DFT results

At the TASK level, double perovskite MgLa$_{2}$GeO$_{6}$ (biaxial ε$_{∥}$ = -2%, (0001) plane) shows an electron effective mass of 1.63 m_e.

At the TASK level, Sr4MgS5 [I4/mmm] shows an electron effective mass of 0.46 m_e.

According to DFT-LDA, rhombohedral Sb$_{6}$TeO$_{12}$ [#148] (remark: doubtful) has an electron effective mass of 2.15 m_e.

At the DFT (r2SCAN) level, ScBiSe3 [P-1] (on the lattice of ScBiS3) shows an electron effective mass of 1.22 m_e.

At the DFT (r2SCAN) level, monoclinic Pb$_{2}$Sn$_{2}$HgS$_{5}$ [#8] (biaxial ε$_{∥}$ = +1.5%, (001) plane) shows an electron effective mass of 0.33 m_e.

At the r2SCAN+SOC level, monoclinic CaPb$_{3}$Ge$_{2}$O$_{8}$ [#5] (+1% [010] uniaxial strain) shows an electron effective mass of 1.24 m_e.

At the revTPSS level, rhombohedral Zn$_{2}$Sc$_{3}$AlO$_{8}$ [#166] (at the lattice parameters of Zn$_{2}$Ga$_{3}$AlO$_{8}$) shows an electron effective mass of 0.45 m_e.

At the mBJ level, ZrP2O6F2 [P-3m1] (remark: doubtful) shows an electron effective mass of 1.74 m_e.

At the HSE06+D3 level, triclinic C$_{4}$H$_{5}$Cl$_{3}$O$_{3}$ [#2] (at 6 GPa) shows an electron effective mass of 2.13 m_e.

According to DFT-LDA, rhombohedral ZnIn$_{4}$P$_{4}$Se [#160] has an electron effective mass of 0.05 m_e.

At the DFT (PBEsol) level, monoclinic MgAgGaSe$_{3}$ [#8] (remark: doubtful: the gap is so narrow that the bands may be inverted) shows an electron effective mass of 0.08 m_e.

According to DFT (PBEsol), rhombohedral CrGaF$_{6}$ [#148] has an electron effective mass of 2.26 m_e.

In the lab, Kr (solid, Fm-3m) at ambient pressure shows an electron mass of 0.5 m_e (from Wannier series of methyl iodide impurity, impurity absorption spectra). According to rVV10, cubic Kr [#225] (at 2 GPa) has an electron effective mass of 0.37 m_e.

According to SCAN, tetragonal Li$_{2}$SrGeSe$_{4}$ [#121] (at 2 GPa) has an electron effective mass of 0.37 m_e.

At the hybrid DFT (HSE06) level, trigonal ordered Mg$_{0.5}$Cd$_{0.25}$Zn$_{0.25}$O [#156] (biaxial ε$_{∥}$ = -1.2%, (0001) plane) shows an electron effective mass of 0.35 m_e.

At the DFT (PBEsol) level, cubic Sc$_{2}$Hg$_{3}$Sb$_{4}$ [#215] shows an electron effective mass of 0.40 m_e.

At the DFT (PBEsol) level, CdAl4P4S [R3m] shows an electron effective mass of 0.35 m_e.

According to DFT-LDA, TiSiC2 [P63mc] has an electron effective mass of 0.64 m_e.

According to hybrid DFT (HSE06), MgLi2PbS4 [I-42m] has an electron effective mass of 0.37 m_e.

According to rev-vdW-DF2, trigonal MgZn$_{5}$Se$_{2}$Te$_{4}$ [#156] has an electron effective mass of 0.10 m_e.

According to HSE06+D3(BJ), triclinic C$_{3}$H$_{3}$N$_{7}$S$_{3}$ [#2] (remark: doubtful) has an electron effective mass of 1.44 m_e.

At the MS1 level, CTe2 [Pbcn] (at 0.5 GPa) (remark: doubtful) shows an electron effective mass of 0.59 m_e.

At the hybrid DFT (HSE06) level, trigonal Ba$_{2}$CN$_{2}$H$_{2}$ [#164] shows an electron effective mass of 0.95 m_e.

At the hybrid DFT (HSE06) level, stannite Cu$_{2}$CdSiTe$_{4}$ [#121] (biaxial ε$_{∥}$ = -2.4%, (110) plane) shows an electron effective mass of 0.20 m_e.